Relaxed structures from a DFT study of these cases:
- a Si dangling bond (backed by three O) with added O near the interface of SiO2 on Si0.75Ge0.25(001) strained to Si
- a Si dangling bond (backed by three O) near the interface of SiO2 on Si0.75Ge0.25(001) strained to Si

They can include metastable forms and reference structures, such as a clean host or a free molecule. Learned potentials proposed many of the starting structures, and made any amorphous part.

A periodic cell (Ge20H5O70Si113, charge -1), relaxed in r2SCAN:
208
Lattice="10.8886 0 0 0 10.8886 0 0.5327 0.1803 30.2467" pbc="T T T"
O 8.331 2.706 0.238
O 2.821 8.189 0.162
Si 4.411 4.128 0.634
Si 1.654 7.1 0.579
Si 3.935 9.321 0.612
Si 1.275 1.263 0.693
Si 7.249 1.559 0.733
Si 7.458 7.38 0.748
Si 9.14 9.118 0.731
Si 9.46 3.769 0.807
Si 2.813 5.422 1.842
Si 8.334 5.521 1.942
Si 0.096 8.21 1.949
Si 5.583 8.205 1.928
Si 2.826 0.037 1.96
Si 5.693 2.772 2.04
Si 8.288 10.855 2.088
Si 0.053 2.603 2.167
Si 4.206 6.78 3.249
Si 4.218 1.406 3.308
Si 1.503 4.072 3.307
Si 1.472 9.553 3.332
Si 7.013 4.15 3.381
Si 9.704 6.808 3.357
Si 6.851 9.552 3.397
Si 9.613 1.281 3.509
Si 2.873 8.174 4.645
Si 2.88 2.761 4.697
Ge 0.141 5.413 4.747
Ge 5.541 5.446 4.726
Si 8.299 8.188 4.696
Si 8.317 2.759 4.773
Ge 0.125 10.821 4.828
Ge 5.507 10.913 4.777
Ge 1.522 1.396 6.138
Si 4.196 4.08 6.143
Ge 1.538 6.835 6.119
Ge 6.947 6.84 6.133
Si 4.155 9.504 6.132
Ge 6.932 1.411 6.165
Si 9.666 4.063 6.172
Si 9.612 9.477 6.179
Si 11.019 2.727 7.549
Si 5.55 2.758 7.541
Si 2.872 5.447 7.53
Si 8.305 5.432 7.513
Si 5.546 8.195 7.518
Si 11.006 8.154 7.522
Si 2.845 10.876 7.524
Si 8.294 10.887 7.536
Si 4.186 1.383 8.864
Si 9.639 1.371 8.908
Si 1.517 4.071 8.887
Si 6.95 4.085 8.893
Si 4.206 6.832 8.902
Si 9.653 6.793 8.875
Si 1.478 9.516 8.881
Si 6.918 9.536 8.887
Si 8.296 8.164 10.214
Si 2.884 2.741 10.266
Si 8.301 2.748 10.286
Ge 5.574 5.44 10.286
Ge 11.005 5.405 10.266
Si 2.851 8.201 10.269
Ge 5.525 10.911 10.264
Ge 10.995 10.861 10.29
Si 9.595 9.474 11.643
Ge 1.534 1.373 11.676
Ge 6.891 1.418 11.699
Si 4.219 4.07 11.692
Si 9.656 4.065 11.701
Ge 1.514 6.794 11.671
Ge 6.977 6.834 11.694
Si 4.166 9.568 11.679
Si 11.039 2.72 13.046
Si 10.936 8.105 13.007
Si 5.556 8.238 12.996
Si 8.222 10.825 12.984
Si 2.912 5.434 13.068
Si 8.335 5.433 13.095
Si 2.859 10.906 13.132
Si 5.537 2.784 13.162
Si 9.605 1.29 14.248
Si 1.419 9.433 14.315
Si 1.554 4.059 14.409
Si 4.27 6.887 14.373
Si 6.879 9.53 14.43
Si 6.976 4.139 14.505
Si 9.646 6.803 14.5
Si 4.183 1.421 14.562
Si 10.896 10.755 15.586
Si 8.375 2.653 15.7
Si 2.806 8.161 15.699
Ge 11.089 5.412 15.819
Ge 5.773 5.748 15.849
Si 8.269 8.221 15.808
Si 3.024 2.975 15.948
Ge 5.577 10.918 15.909
O 1.07 0.899 16.29
Si 10.076 3.617 16.985
Si 4.209 4.605 17.084
Si 1.813 6.58 17.124
Si 3.956 9.61 17.1
Si 9.419 9.76 17.097
Si 7.297 1.168 17.154
O 2.316 2.625 17.446
Si 0.808 2.003 17.452
Ge 6.941 7.188 17.513
O 3.027 5.609 17.646
O 8.368 10.91 17.646
H 3.017 10.538 17.79
O 5.021 3.984 18.348
H 9.637 3.991 18.34
O 1.106 7.228 18.434
O 9.995 8.972 18.413
O 6.807 2.024 18.451
Si 5.338 8.572 18.629
O 11.198 1.196 18.759
Si 6.321 3.419 19.12
O 7.548 4.489 19.149
O 9.598 6.429 19.188
Si 10.638 7.688 19.181
Si 8.019 6.038 19.399
O 5.929 9.873 19.454
O 4.766 7.535 19.768
Si 10.932 1.248 20.359
O 5.846 3.128 20.614
O 9.343 1.195 20.722
O 11.051 8.162 20.663
O 0.686 2.636 20.845
O 4.662 0.809 21.021
O 7.763 6.341 20.98
Si 5.646 10.423 20.966
O 0.715 10.793 20.975
O 3.264 2.987 21.249
Si 4.569 7.672 21.385
Si 4.72 2.362 21.487
O 1.591 4.979 21.649
Si 10.957 9.454 21.642
O 7.057 10.898 21.561
O 3.049 7.259 21.722
Si 1.78 3.359 21.793
O 4.941 9.205 21.774
Si 8.609 0.27 21.853
O 9.372 9.733 21.875
O 5.54 6.681 22.198
Si 7.037 6.126 22.431
Si 2.336 6.08 22.582
O 7.014 4.562 22.868
O 5.225 2.554 23.008
O 0.815 9.171 23.022
O 8.739 0.997 23.277
O 1.47 2.791 23.263
O 3.486 5.244 23.354
O 7.724 6.986 23.61
O 1.36 6.715 23.682
Si 6.222 3.523 23.848
H 2.02 2.986 24.027
Si 0.708 8.099 24.239
O 10.043 7.755 24.47
Si 8.085 1.211 24.737
O 7.219 2.579 24.691
O 5.372 4.405 24.9
Si 3.923 5.118 24.901
Si 8.613 7.248 24.948
O 7.18 10.8 25.115
O 2.792 4.146 25.538
O 4.009 6.563 25.586
O 1.375 8.627 25.563
O 9.302 1.428 25.772
O 8.735 5.835 25.756
O 7.991 8.402 25.907
O 5.467 8.77 25.896
Si 6.862 9.555 26.122
O 2.883 10.871 26.067
O 0.725 2.728 26.36
Si 2.21 9.61 26.623
Si 4.495 7.698 26.651
Si 2.016 3.567 26.829
Si 10.153 2.239 26.875
O 9.335 3.613 27.225
Si 8.943 5.191 27.228
O 3.245 8.452 27.294
O 6.885 10.204 27.619
O 3.047 2.671 27.676
O 5.227 4.186 27.665
O 1.582 4.839 27.734
O 5.371 6.867 27.77
O 1.062 9.885 27.813
O 5.369 1.501 27.985
O 7.561 5.36 28.043
O 10.123 6.04 27.978
O 10.368 1.212 28.116
Si 4.526 2.844 28.266
Si 5.979 5.478 28.318
Si 6.128 0.257 28.689
Si 0.566 5.543 28.759
Si 11.037 10.756 28.772
O 9.877 9.789 29.419
O 1.369 6.727 29.516
O 5.099 10.223 29.541
H 7.701 7.323 29.563
O 7.217 0.93 29.687
O 10.952 4.44 29.835
O 4.421 3.126 29.869
O 5.754 5.391 29.939
H 2.343 2.4 29.974
O 0.935 0.334 30.123

A periodic cell (Ge20H5O70Si113, charge +1), relaxed in r2SCAN:
208
Lattice="10.8886 0 0 0 10.8886 0 0.5327 0.1803 30.2467" pbc="T T T"
O 8.332 2.697 0.245
O 2.809 8.192 0.167
Si 4.403 4.123 0.606
Si 1.643 7.1 0.555
Si 3.93 9.323 0.59
Si 1.262 1.251 0.661
Si 7.244 1.552 0.711
Si 7.438 7.364 0.725
Si 9.117 9.107 0.706
Si 9.461 3.768 0.789
Si 2.811 5.421 1.844
Si 8.322 5.516 1.94
Si 0.079 8.211 1.947
Si 5.576 8.2 1.922
Si 2.817 0.038 1.952
Si 5.679 2.765 2.035
Si 8.285 10.848 2.09
Si 0.064 2.603 2.155
Si 4.197 6.782 3.235
Si 4.21 1.401 3.296
Si 1.5 4.072 3.297
Si 9.694 6.805 3.347
Si 1.466 9.552 3.311
Si 7.001 4.144 3.363
Si 6.845 9.546 3.386
Si 9.613 1.288 3.485
Si 2.873 2.757 4.704
Ge 0.137 5.413 4.748
Ge 5.537 5.452 4.729
Si 2.865 8.173 4.656
Si 8.293 8.183 4.706
Si 8.308 2.759 4.779
Ge 0.12 10.82 4.829
Ge 5.502 10.913 4.778
Ge 1.513 1.392 6.133
Si 4.194 4.081 6.133
Ge 1.53 6.83 6.117
Ge 6.94 6.837 6.134
Si 4.154 9.505 6.127
Ge 6.926 1.405 6.159
Si 9.663 4.064 6.165
Si 9.609 9.479 6.174
Si 2.87 5.445 7.542
Si 8.303 5.431 7.527
Si 5.539 8.195 7.532
Si 11.005 8.155 7.535
Si 2.843 10.874 7.537
Si 8.29 10.886 7.549
Si 11.013 2.726 7.56
Si 5.547 2.761 7.551
Si 4.182 1.386 8.865
Si 9.635 1.371 8.912
Si 1.515 4.068 8.889
Si 6.948 4.084 8.896
Si 4.202 6.83 8.906
Si 9.649 6.795 8.879
Si 1.478 9.515 8.886
Si 6.914 9.534 8.891
Si 8.292 8.162 10.234
Si 2.881 2.74 10.286
Si 8.296 2.747 10.307
Ge 5.573 5.442 10.304
Ge 11.006 5.407 10.282
Si 2.848 8.199 10.29
Ge 5.523 10.914 10.279
Ge 10.994 10.863 10.307
Ge 1.531 1.372 11.687
Ge 6.885 1.42 11.71
Si 4.219 4.07 11.701
Si 9.655 4.067 11.709
Ge 1.512 6.792 11.684
Ge 6.975 6.833 11.707
Si 9.594 9.476 11.652
Si 4.164 9.57 11.687
Si 10.934 8.107 13.027
Si 5.554 8.24 13.019
Si 8.218 10.825 13.002
Si 11.037 2.72 13.069
Si 2.911 5.433 13.089
Si 8.335 5.433 13.117
Si 5.536 2.787 13.185
Si 2.858 10.906 13.153
Si 9.598 1.293 14.261
Si 1.421 9.434 14.329
Si 1.553 4.058 14.424
Si 4.267 6.888 14.389
Si 6.879 9.532 14.447
Si 6.975 4.141 14.524
Si 9.646 6.803 14.517
Si 4.182 1.421 14.575
Si 10.895 10.759 15.603
Si 8.377 2.655 15.725
Si 2.806 8.163 15.72
Ge 11.091 5.413 15.841
Si 8.271 8.225 15.827
Ge 5.775 5.756 15.869
Ge 5.576 10.92 15.93
Si 3.026 2.977 15.97
O 1.067 0.921 16.279
Si 10.078 3.622 17.008
Si 4.212 4.608 17.105
Si 1.814 6.583 17.147
Si 3.955 9.613 17.118
Si 9.423 9.763 17.122
Si 7.296 1.169 17.179
Si 0.809 2.002 17.466
O 2.318 2.623 17.459
Ge 6.945 7.192 17.528
O 3.028 5.611 17.658
O 8.367 10.909 17.657
H 3.011 10.546 17.794
O 5.027 3.983 18.357
H 9.642 3.998 18.362
O 9.999 8.972 18.427
O 6.804 2.023 18.469
O 1.106 7.232 18.45
Si 5.342 8.58 18.649
O 11.192 1.179 18.756
Si 6.326 3.422 19.138
O 7.555 4.489 19.141
O 9.599 6.43 19.192
Si 10.639 7.688 19.203
Si 8.024 6.034 19.41
O 5.927 9.889 19.456
O 4.778 7.538 19.78
Si 10.931 1.251 20.361
O 5.852 3.145 20.631
O 9.342 1.204 20.723
O 11.049 8.162 20.681
O 0.691 2.645 20.822
O 4.657 0.827 21.016
O 7.752 6.341 20.98
Si 5.641 10.442 20.971
O 0.714 10.798 20.981
O 3.264 3.01 21.241
Si 4.572 7.687 21.399
Si 4.714 2.377 21.491
O 1.584 4.996 21.638
Si 10.949 9.464 21.65
O 7.052 10.917 21.564
O 3.05 7.275 21.724
Si 1.776 3.374 21.777
O 4.935 9.224 21.776
Si 8.605 0.281 21.853
O 9.364 9.741 21.874
O 5.544 6.706 22.221
Si 7.037 6.134 22.437
Si 2.333 6.092 22.573
O 7.007 4.573 22.881
O 5.214 2.562 23.015
O 0.801 9.184 23.035
O 1.464 2.805 23.247
O 8.739 1.004 23.28
O 3.484 5.253 23.344
O 7.753 6.994 23.6
O 1.364 6.725 23.684
Si 6.215 3.528 23.852
H 2.001 3.044 24.008
Si 0.714 8.104 24.24
O 10.061 7.762 24.531
Si 8.074 1.213 24.732
O 7.21 2.581 24.698
O 5.363 4.407 24.909
Si 3.917 5.12 24.888
Si 8.616 7.248 24.95
O 7.168 10.8 25.11
O 2.778 4.149 25.522
O 1.415 8.653 25.548
O 3.996 6.559 25.593
O 9.285 1.418 25.783
O 8.719 5.828 25.754
O 7.971 8.391 25.908
O 5.445 8.782 25.897
Si 6.854 9.553 26.107
O 2.901 10.877 26.175
O 0.721 2.712 26.353
Si 4.499 7.688 26.647
Si 2.209 9.574 26.66
Si 2.008 3.563 26.807
Si 10.144 2.236 26.866
O 9.342 3.613 27.236
Si 8.938 5.188 27.219
O 3.25 8.436 27.317
O 6.881 10.196 27.612
O 3.042 2.666 27.656
O 5.225 4.185 27.665
O 1.578 4.828 27.729
O 5.381 6.867 27.77
O 1.056 9.875 27.829
O 5.366 1.503 27.982
O 10.116 6.045 27.972
O 10.367 1.214 28.119
O 7.566 5.349 28.058
Si 4.517 2.843 28.246
Si 5.984 5.474 28.306
Si 6.124 0.253 28.666
Si 0.561 5.542 28.736
Si 11.015 10.755 28.766
O 9.852 9.778 29.402
O 1.367 6.728 29.499
H 7.682 7.309 29.542
O 5.092 10.226 29.531
O 7.212 0.919 29.681
O 10.952 4.451 29.833
H 2.321 2.365 29.916
O 4.397 3.124 29.858
O 5.75 5.39 29.935
O 0.898 0.31 30.143

A periodic cell (Ge20H5O70Si113, charge -1), relaxed in r2SCAN:
208
Lattice="10.8886 0 0 0 10.8886 0 0.5327 0.1803 30.2467" pbc="T T T"
O 8.309 2.692 0.247
O 2.842 8.147 0.17
Si 1.292 1.119 0.58
Si 4.392 4.12 0.635
Si 1.663 7.078 0.617
Si 3.95 9.285 0.626
Si 7.504 7.399 0.734
Si 9.158 9.194 0.696
Si 7.245 1.545 0.77
Si 9.464 3.725 0.817
Si 2.815 5.402 1.872
Si 8.354 5.515 1.928
Si 0.091 8.229 1.927
Si 5.609 8.175 1.926
Si 2.846 0.018 1.954
Si 5.682 2.769 2.044
Si 0.07 2.494 2.096
Si 8.277 10.843 2.13
Si 4.22 1.392 3.312
Si 1.488 4.004 3.273
Si 4.22 6.765 3.258
Si 9.716 6.81 3.341
Si 1.481 9.541 3.325
Si 7.018 4.154 3.37
Si 6.843 9.529 3.414
Si 9.62 1.269 3.517
Si 2.879 8.164 4.643
Si 2.875 2.741 4.695
Ge 0.142 5.383 4.714
Ge 5.551 5.436 4.734
Si 8.305 8.171 4.697
Si 8.323 2.759 4.764
Ge 0.133 10.805 4.829
Ge 5.503 10.898 4.784
Ge 1.522 1.382 6.143
Si 4.197 4.066 6.137
Ge 1.539 6.808 6.099
Ge 6.953 6.832 6.14
Si 4.151 9.493 6.139
Ge 6.938 1.402 6.155
Si 9.667 4.061 6.167
Si 9.617 9.463 6.178
Si 5.553 2.746 7.534
Si 11.019 2.721 7.544
Si 2.876 5.436 7.524
Si 8.31 5.425 7.517
Si 11.011 8.134 7.512
Si 5.549 8.188 7.519
Si 2.844 10.866 7.53
Si 8.299 10.879 7.531
Si 4.189 1.376 8.864
Si 9.641 1.366 8.905
Si 1.518 4.064 8.883
Si 6.951 4.076 8.89
Si 4.207 6.824 8.899
Si 9.657 6.787 8.876
Si 1.477 9.501 8.877
Si 6.921 9.532 8.885
Si 8.299 8.161 10.213
Si 2.886 2.735 10.264
Si 8.302 2.741 10.285
Ge 5.575 5.433 10.283
Ge 11.009 5.399 10.266
Si 2.853 8.195 10.268
Ge 5.529 10.907 10.265
Ge 10.995 10.853 10.286
Si 9.595 9.473 11.643
Ge 1.533 1.368 11.673
Ge 6.893 1.415 11.701
Si 4.22 4.066 11.69
Si 9.657 4.062 11.699
Ge 1.515 6.791 11.671
Ge 6.977 6.83 11.691
Si 4.166 9.565 11.677
Si 11.04 2.719 13.044
Si 10.938 8.105 13.006
Si 5.556 8.237 12.995
Si 8.225 10.824 12.988
Si 2.914 5.432 13.066
Si 8.336 5.432 13.094
Si 2.859 10.905 13.131
Si 5.538 2.783 13.163
Si 9.607 1.293 14.251
Si 1.417 9.436 14.316
Si 1.554 4.061 14.406
Si 4.268 6.889 14.372
Si 6.876 9.531 14.43
Si 6.975 4.141 14.506
Si 9.646 6.804 14.498
Si 4.183 1.42 14.563
Si 10.896 10.759 15.589
Si 8.371 2.655 15.703
Si 2.801 8.159 15.701
Ge 11.09 5.416 15.818
Ge 5.773 5.754 15.85
Si 8.268 8.223 15.805
Si 3.026 2.981 15.943
Ge 5.574 10.916 15.914
O 1.07 0.889 16.315
Si 10.075 3.623 16.981
Si 4.21 4.61 17.082
Si 1.811 6.581 17.13
Si 3.949 9.606 17.104
Si 9.415 9.763 17.092
Si 7.295 1.168 17.158
O 2.318 2.634 17.444
Si 0.81 2.016 17.452
Ge 6.94 7.199 17.515
O 3.027 5.611 17.654
O 8.367 10.911 17.653
H 3.015 10.535 17.799
O 5.021 3.984 18.346
H 9.649 3.997 18.341
O 1.107 7.225 18.449
O 9.998 8.978 18.41
O 6.807 2.024 18.461
Si 5.341 8.587 18.634
O 11.205 1.241 18.782
Si 6.327 3.427 19.113
O 7.556 4.494 19.134
O 9.596 6.441 19.208
Si 10.637 7.698 19.183
Si 8.014 6.046 19.393
O 5.901 9.917 19.443
O 4.811 7.559 19.808
Si 10.924 1.305 20.374
O 5.857 3.158 20.617
O 9.333 1.268 20.732
O 11.046 8.193 20.665
O 0.684 2.685 20.877
Si 5.615 10.492 20.941
O 4.612 0.866 21.001
O 7.74 6.334 20.976
O 0.684 10.838 20.998
O 3.26 3.084 21.211
Si 4.599 7.732 21.416
Si 4.698 2.421 21.466
O 7.018 11.001 21.523
Si 10.901 9.494 21.622
O 1.575 5.059 21.671
O 3.071 7.331 21.746
Si 8.573 0.323 21.828
Si 1.784 3.436 21.792
O 4.935 9.28 21.782
O 9.309 9.768 21.804
O 5.578 6.782 22.274
Si 7.057 6.151 22.447
Si 2.336 6.159 22.593
O 6.98 4.591 22.893
O 5.175 2.596 23.001
O 0.706 9.227 23.037
O 8.706 0.992 23.277
O 1.537 2.865 23.274
O 3.485 5.317 23.358
O 7.847 6.972 23.594
O 1.368 6.806 23.702
Si 6.186 3.541 23.856
H 1.96 3.263 24.045
Si 0.696 8.174 24.264
Si 8.061 1.212 24.742
O 7.164 2.565 24.685
O 10.08 7.807 24.673
O 5.333 4.421 24.914
Si 3.899 5.159 24.908
Si 8.627 7.226 25.001
O 7.158 10.791 25.13
O 2.729 4.207 25.506
O 1.491 8.823 25.486
O 3.978 6.604 25.607
O 9.291 1.439 25.745
O 8.748 5.801 25.777
O 7.884 8.346 25.912
O 5.372 8.863 25.985
Si 6.836 9.562 26.157
O 0.716 2.739 26.334
Si 4.463 7.709 26.699
Si 2.003 3.571 26.814
Si 10.168 2.179 26.892
Si 1.784 9.249 27.042
O 9.335 3.56 27.256
Si 8.959 5.141 27.253
O 3.182 8.434 27.358
O 1.714 10.821 27.42
O 3.099 2.658 27.555
O 6.902 10.215 27.642
O 5.255 4.176 27.662
O 1.613 4.813 27.764
O 5.36 6.863 27.778
O 5.346 1.471 27.996
O 7.568 5.358 28.047
O 10.147 5.988 27.985
O 0.528 8.935 28.037
O 10.409 1.097 28.05
Si 4.53 2.841 28.255
Si 5.99 5.471 28.33
Si 11.218 10.579 28.578
Si 6.126 0.244 28.724
Si 0.579 5.5 28.792
O 9.831 10.034 29.481
O 5.095 10.175 29.531
O 1.414 6.639 29.565
H 7.705 7.328 29.559
O 7.174 0.933 29.732
O 4.37 3.146 29.845
O 10.949 4.379 29.832
H 2.306 2.318 29.891
O 5.747 5.382 29.942
O 1.157 10.975 29.986

A periodic cell (Ge20H5O70Si113, charge -1), relaxed in r2SCAN:
208
Lattice="10.8886 0 0 0 10.8886 0 0.5327 0.1803 30.2467" pbc="T T T"
O 2.814 8.213 0.172
O 8.329 2.72 0.25
Si 4.425 4.156 0.552
Si 1.656 7.115 0.595
Si 3.964 9.323 0.584
Si 1.336 1.303 0.673
Si 7.506 7.401 0.711
Si 9.219 9.13 0.685
Si 7.244 1.588 0.763
Si 9.46 3.774 0.823
Si 2.828 5.415 1.81
Si 2.873 0.061 1.942
Si 8.361 5.548 1.943
Si 5.618 8.206 1.898
Si 5.697 2.83 2.026
Si 0.129 8.237 1.978
Si 8.32 10.857 2.052
Si 0.061 2.589 2.157
Si 4.229 6.78 3.221
Si 4.247 1.437 3.298
Si 1.52 4.069 3.288
Si 1.512 9.587 3.332
Si 7.03 4.18 3.38
Si 9.727 6.827 3.365
Si 6.885 9.553 3.372
Si 9.626 1.276 3.504
Si 2.905 8.184 4.629
Si 2.896 2.772 4.694
Ge 0.166 5.416 4.738
Ge 5.556 5.465 4.726
Si 8.318 8.198 4.699
Ge 5.542 0.038 4.753
Si 8.333 2.769 4.761
Ge 0.15 10.835 4.832
Ge 1.541 1.411 6.143
Si 4.214 4.09 6.141
Ge 1.564 6.843 6.108
Ge 6.964 6.853 6.137
Si 4.186 9.516 6.116
Ge 6.954 1.42 6.16
Si 9.686 4.069 6.166
Si 9.636 9.486 6.181
Si 5.568 2.764 7.538
Si 8.323 5.437 7.512
Si 2.892 5.457 7.53
Si 0.14 8.157 7.52
Si 5.565 8.209 7.52
Si 2.869 10.88 7.517
Si 8.316 10.896 7.537
Si 0.147 2.738 7.553
Si 4.206 1.387 8.865
Si 9.659 1.378 8.914
Si 1.535 4.081 8.891
Si 6.969 4.089 8.895
Si 4.225 6.841 8.904
Si 9.673 6.796 8.876
Si 1.501 9.519 8.88
Si 6.938 9.545 8.89
Si 8.314 8.167 10.218
Si 2.901 2.745 10.269
Si 8.318 2.751 10.294
Ge 5.59 5.445 10.289
Ge 11.021 5.409 10.275
Si 2.868 8.205 10.278
Ge 5.542 10.915 10.271
Ge 11.015 10.863 10.294
Si 9.614 9.474 11.649
Ge 1.551 1.377 11.682
Ge 6.908 1.419 11.709
Si 4.235 4.075 11.697
Si 9.673 4.068 11.712
Ge 1.528 6.797 11.683
Ge 6.994 6.836 11.701
Si 4.183 9.571 11.689
Si 10.947 8.103 13.023
Si 5.571 8.238 13.01
Si 8.241 10.822 12.993
Si 11.056 2.719 13.059
Si 2.924 5.432 13.081
Si 8.349 5.435 13.108
Si 2.872 10.908 13.143
Si 5.552 2.789 13.169
Si 9.624 1.284 14.261
Si 1.429 9.434 14.328
Si 1.567 4.058 14.43
Si 4.281 6.886 14.388
Si 6.901 9.525 14.443
Si 6.992 4.137 14.519
Si 9.657 6.798 14.524
Si 4.197 1.427 14.57
Si 10.904 10.747 15.61
Si 8.396 2.649 15.712
Si 2.809 8.157 15.713
Ge 11.099 5.402 15.85
Si 8.278 8.212 15.839
Ge 5.78 5.739 15.865
Ge 5.598 10.925 15.907
Si 3.033 2.97 15.972
O 1.072 0.892 16.321
Si 10.088 3.6 17.023
Si 4.214 4.605 17.108
Si 3.968 9.626 17.083
Si 9.429 9.751 17.13
Si 7.313 1.169 17.165
Si 1.814 6.583 17.156
Si 0.825 1.98 17.499
O 2.328 2.613 17.471
Ge 6.941 7.174 17.542
O 3.03 5.609 17.666
O 8.379 10.909 17.665
H 3.037 10.555 17.781
O 5.027 3.995 18.376
H 9.619 3.987 18.365
O 6.819 2.034 18.453
O 1.104 7.225 18.472
O 10.001 8.973 18.457
Si 5.318 8.569 18.614
O 0.369 1.151 18.812
Si 6.318 3.409 19.149
O 7.539 4.486 19.221
O 9.593 6.429 19.228
Si 10.639 7.684 19.227
Si 8.016 6.037 19.452
O 5.921 9.845 19.467
O 4.665 7.545 19.718
Si 10.939 1.184 20.403
O 5.823 3.068 20.626
O 9.339 1.11 20.709
O 11.043 8.143 20.72
O 0.652 2.573 20.928
O 7.772 6.359 21.035
Si 5.639 10.367 20.988
O 4.651 0.749 21.064
O 0.723 10.749 21.069
O 3.237 2.918 21.249
Si 4.506 7.63 21.341
Si 4.699 2.31 21.505
O 1.57 4.942 21.597
O 7.052 10.832 21.583
O 2.983 7.247 21.706
Si 10.953 9.413 21.732
Si 1.771 3.33 21.811
O 4.94 9.133 21.778
Si 8.597 0.235 21.875
O 9.374 9.708 21.967
O 5.451 6.555 22.067
Si 6.948 6.083 22.426
Si 2.312 6.032 22.546
O 6.988 4.511 22.835
O 5.198 2.515 23.028
O 0.79 9.097 23.132
O 8.709 1.034 23.26
O 1.509 2.837 23.322
O 3.457 5.169 23.291
O 1.345 6.613 23.686
O 7.444 6.95 23.694
Si 6.193 3.506 23.85
H 1.976 3.249 24.057
O 9.87 7.524 24.12
Si 0.534 7.906 24.216
Si 8.099 1.236 24.743
O 7.189 2.578 24.715
Si 3.926 5.201 24.844
O 5.344 4.423 24.87
Si 8.511 7.189 24.897
O 7.252 10.81 25.171
O 4.03 6.705 25.34
O 2.78 4.287 25.566
O 9.361 1.498 25.718
O 8.715 5.807 25.739
O 0.846 8.282 25.743
O 3.295 9.251 25.809
O 8.133 8.428 25.875
O 5.607 8.782 26.085
Si 6.982 9.551 26.192
O 0.754 2.807 26.374
Si 4.27 7.872 26.505
Si 2.023 8.89 26.715
Si 10.177 2.286 26.859
Si 2.051 3.647 26.852
Si 8.91 5.202 27.23
O 9.318 3.617 27.253
O 3.096 2.654 27.588
O 5.28 4.153 27.599
O 5.249 6.849 27.586
O 2.898 7.779 27.558
O 1.231 9.998 27.642
O 7.069 10.246 27.678
O 1.636 4.846 27.844
O 5.372 1.445 27.929
O 10.431 1.194 28.046
O 7.526 5.422 28.019
O 10.127 6.028 27.957
Si 4.581 2.83 28.206
Si 5.909 5.549 28.2
Si 6.179 0.251 28.684
Si 11.163 10.772 28.689
Si 0.548 5.554 28.791
O 10.072 9.756 29.367
H 7.744 7.315 29.533
O 5.126 10.185 29.483
O 1.251 6.761 29.605
O 7.179 0.98 29.724
O 4.484 3.107 29.811
O 10.928 4.424 29.831
O 5.681 5.451 29.841
O 1.124 0.373 29.98
H 2.399 2.523 30.037
